Crystal	Symmetry	System	Functional	Density of states within about 0.4 eV of the Fermi level [states/eV per atom]
Ca$_5$Al$_4$	C2/m	Si replacing Al (next to 1 Al), 1 in 16	PBEsol	0.734